Compound & Case & Functional & Remark & Result \\
\hline
a-GaZnO (Ga:Zn = 5:1) & O atom (bonded to 3 Ga; 3.03 Å from the defect) at interstitial H (charge -1; as a hydroxyl; nearest metals Ga at 2.4 Å, Ga at 2.5 Å, Ga at 2.6 Å, Ga at 3.1 Å and Ga at 3.2 Å) & LAK on r²SCAN geometries & such values missed their lab check; a learned potential made the glass; metals trap two of the electrons; includes a lasting rearrangement of the glass & quadrupole coupling C_Q of ¹⁷O 4.21 MHz \\
amorphous In-Ga-Zn oxide (In:Ga:Zn = 2:3:1) & O atom (bonded to 2 In, 1 Ga and 1 Zn; 3.45 Å from the defect) at an O vacancy (charge 0; the missing O was bonded to 2 In, 1 Ga and 1 Zn; nearest metals Zn at 1.4 Å, In at 1.8 Å, In at 2.3 Å, Ga at 2.7 Å and Ga at 3.8 Å) & LAK on r²SCAN geometries & such values missed their lab check; a learned potential made the glass & quadrupole coupling C_Q of ¹⁷O 2.98 MHz \\
amorphous In-Ga oxide (In:Ga = 1:2) & O atom (bonded to 3 In and 1 Ga at 1.98 to 2.37 Å), defect-free, quenched sample 7 & r²SCAN & such values missed their lab check; a learned potential made the glass & quadrupole coupling C_Q of ¹⁷O 3.23 MHz; field-gradient asymmetry η 0.22 \\
a-InZnO (In:Zn = 2:1) & O atom (bonded to 4 In; 2.67 Å from the defect) at an O vacancy with one H 2.5 Å away (charge -1; as H on metal; the missing O was bonded to 4 In; the metals nearest to the vacant site are In at 1.6 Å, In at 1.9 Å, In at 2.4 Å, In at 2.6 Å and Zn at 3.6 Å) & HSE06 on r²SCAN geometries & such values missed their lab check; a learned potential made the glass; it may ionize in a larger cell; metals trap two of the electrons, and in HSE06 such forms are almost never as stable as charge +1 & quadrupole coupling C_Q of ¹⁷O -2.31 MHz \\
a-In–Ga–Zn–O with cation ratio In:Ga:Zn = 2:1:3 & O atom (bonded to 1 In, 1 Ga and 1 Zn; to 1 In, 1 Ga and 2 Zn without the defect; 2.55 Å from the defect) at an O vacancy (charge 0; the missing O was bonded to 2 In, 1 Ga and 1 Zn; nearest metals In at 2.3 Å, In at 2.4 Å, Zn at 2.5 Å, Ga at 3.0 Å and Zn at 3.2 Å) & LAK on r²SCAN geometries & such values missed their lab check; a learned potential made the glass & quadrupole coupling C_Q of ¹⁷O 5.51 MHz \\
a-InGaO (In:Ga = 1:5) & O atom (bonded to 1 In and 2 Ga; 3.04 Å from the defect) at interstitial H (charge +1; as a hydroxyl; nearest metals Ga at 2.4 Å, Ga at 2.6 Å, Ga at 2.9 Å, Ga at 2.9 Å and In at 3.1 Å) & LAK on r²SCAN geometries & such values missed their lab check; a learned potential made the glass; includes a lasting rearrangement of the glass & quadrupole coupling C_Q of ¹⁷O 4.28 MHz \\
a-In–Ga–Zn–O with cation ratio In:Ga:Zn = 1:4:1 & O atom (bonded to 2 Ga and 1 Zn; 2.95 Å from the defect) at interstitial H (charge -1; as H on metal; nearest metals Ga at 1.7 Å, Zn at 1.9 Å, Zn at 2.6 Å, Ga at 3.1 Å and Ga at 3.3 Å) & r²SCAN & such values missed their lab check; a learned potential made the glass; usually not the lowest form at this charge & quadrupole coupling C_Q of ¹⁷O 4.55 MHz; field-gradient asymmetry η 0.74 \\
a-InZnO (In:Zn = 1:3) & O atom (bonded to 2 In and 2 Zn; to 3 In and 1 Zn without the defect; 2.17 Å from the defect) at an O vacancy with one H 3.4 Å away (charge -1; as H on metal; the missing O was bonded to 3 In and 1 Zn; the metals nearest to the vacant site are In at 1.7 Å, Zn at 2.0 Å, Zn at 2.2 Å, Zn at 2.7 Å and Zn at 3.0 Å) & r²SCAN & such values missed their lab check; a learned potential made the glass; it may ionize in a larger cell; metals trap two of the electrons, and in HSE06 such forms are almost never as stable as charge +1 & quadrupole coupling C_Q of ¹⁷O 3.85 MHz; field-gradient asymmetry η 0.18 \\
a-InZnO (In:Zn = 1:2) & O atom (bonded to 1 In and 3 Zn; 3.30 Å from the defect) at an O vacancy (charge +2; the missing O was bonded to 2 In and 2 Zn; nearest metals Zn at 1.9 Å, In at 1.9 Å, Zn at 2.0 Å, In at 2.5 Å and Zn at 3.0 Å) & r²SCAN & such values missed their lab check; a learned potential made the glass & quadrupole coupling C_Q of ¹⁷O 2.12 MHz; field-gradient asymmetry η 0.20 \\
a-InGaO (In:Ga = 2:1) & O atom (bonded to 2 In and 2 Ga; to 1 In and 2 Ga without the defect; 2.85 Å from the defect) at an O vacancy (charge +2; the missing O was bonded to 4 In; nearest metals In at 2.1 Å, In at 2.2 Å, In at 2.4 Å, In at 2.7 Å and In at 3.2 Å) & LAK on r²SCAN geometries & such values missed their lab check; a learned potential made the glass; the sign means little, as η is near 1 & quadrupole coupling C_Q of ¹⁷O -2.77 MHz \\
amorphous In-Ga-Zn oxide (In:Ga:Zn = 10:1:1) & O atom (bonded to 3 In and 1 Zn; 2.90 Å from the defect) at an O vacancy (charge +2; the missing O was bonded to 2 In and 1 Ga; nearest metals Ga at 1.3 Å, In at 2.4 Å, In at 2.5 Å, Zn at 2.9 Å and In at 3.3 Å) & r²SCAN & such values missed their lab check; a learned potential made the glass; includes a lasting rearrangement of the glass & quadrupole coupling C_Q of ¹⁷O -1.29 MHz; field-gradient asymmetry η 0.87 \\
amorphous In-Ga oxide (In:Ga = 3:1) & O atom (of a hydroxyl; neighbours Ga at 1.94 Å (which has 4 O), In at 2.29 Å (5 O), In at 2.35 Å (6 O); H at 0.978 Å; 0.98 Å from the defect) at interstitial H (charge +1; as a hydroxyl; nearest metals Ga at 2.4 Å, In at 2.6 Å, In at 2.7 Å, In at 3.4 Å and In at 3.6 Å) & LAK on r²SCAN geometries & such values missed their lab check; a learned potential made the glass & quadrupole coupling C_Q of ¹⁷O -6.34 MHz; field-gradient asymmetry η 0.55 \\
a-GaZnO (Ga:Zn = 2:1) & O atom (bonded to 2 Ga and 1 Zn; 3.12 Å from the defect) at an O vacancy holding one H (charge +1; as H on metal; the missing O was bonded to 3 Ga; nearest metals Ga at 1.8 Å, Ga at 1.9 Å, Ga at 2.8 Å, Ga at 3.5 Å and Ga at 3.7 Å) & LAK on r²SCAN geometries & such values missed their lab check; a learned potential made the glass; includes a lasting rearrangement of the glass & quadrupole coupling C_Q of ¹⁷O 5.62 MHz \\
a-Ga$_{2}$O$_{3}$ & O atom (bonded to 3 Ga at 1.84 to 1.96 Å), quenched sample no. 7, free of defects & r²SCAN & such values missed their lab check; a learned potential made the glass & quadrupole coupling C_Q of ¹⁷O 6.12 MHz; field-gradient asymmetry η 0.57 \\
a-In–Ga–Zn–O with cation ratio In:Ga:Zn = 3:2:1 & O atom (bonded to 2 In and 2 Ga at 2.10 to 2.32 Å), quenched sample no. 5, free of defects & HSE06 on r²SCAN geometries & such values missed their lab check; a learned potential made the glass & quadrupole coupling C_Q of ¹⁷O 2.54 MHz \\
a-InZnO (In:Zn = 1:1) & O atom (bonded to 1 In and 3 Zn at 1.89 to 2.21 Å), quenched sample no. 5, free of defects & HSE06 on r²SCAN geometries & such values missed their lab check; a learned potential made the glass & quadrupole coupling C_Q of ¹⁷O 2.53 MHz \\
amorphous Ga-Zn oxide (Ga:Zn = 1:2) & O atom (bonded to 2 Ga and 1 Zn; 2.73 Å from the defect) at interstitial H (charge -1; as H on metal; nearest metals Zn at 1.6 Å, Zn at 2.0 Å, Zn at 2.4 Å, Ga at 2.5 Å and Ga at 2.9 Å) & r²SCAN & such values missed their lab check; a learned potential made the glass; usually not the lowest form at this charge; includes a lasting rearrangement of the glass & quadrupole coupling C_Q of ¹⁷O 4.76 MHz; field-gradient asymmetry η 0.33 \\
amorphous Ga-Zn oxide (Ga:Zn = 1:1) & O atom (bonded to 3 Ga and 1 Zn; to 3 Ga without the defect; 3.84 Å from the defect) at an O vacancy (charge +2; the missing O was bonded to 2 Ga and 1 Zn; nearest metals Ga at 2.0 Å, Ga at 2.1 Å, Zn at 2.1 Å, Ga at 2.2 Å and Ga at 3.2 Å) & LAK on r²SCAN geometries & such values missed their lab check; a learned potential made the glass; includes a lasting rearrangement of the glass & quadrupole coupling C_Q of ¹⁷O 3.60 MHz \\
a-InGaZnO$_{4}$ & O atom (bonded to 3 Ga; 2.55 Å from the defect) at an O vacancy with one H 2.2 Å away (charge -1; as H on metal; the missing O was bonded to 1 In, 1 Ga and 1 Zn; the metals nearest to the vacant site are In at 1.6 Å, Ga at 1.7 Å, Zn at 2.5 Å, Zn at 2.7 Å and Ga at 3.7 Å) & HSE06 on r²SCAN geometries & such values missed their lab check; a learned potential made the glass; metals trap two of the electrons, and in HSE06 such forms are almost never as stable as charge +1 & quadrupole coupling C_Q of ¹⁷O 5.90 MHz \\
a-InZnO (In:Zn = 5:1) & O atom (bonded to 2 In and 2 Zn at 1.91 to 2.34 Å), quenched sample no. 5, free of defects & HSE06 on r²SCAN geometries & such values missed their lab check; a learned potential made the glass & quadrupole coupling C_Q of ¹⁷O 1.18 MHz \\
a-InGaO (In:Ga = 1:1) & O atom (bonded to 2 In and 1 Ga at 1.84 to 2.06 Å), quenched sample no. 5, free of defects & r²SCAN & such values missed their lab check; a learned potential made the glass & quadrupole coupling C_Q of ¹⁷O 5.10 MHz; field-gradient asymmetry η 0.24 \\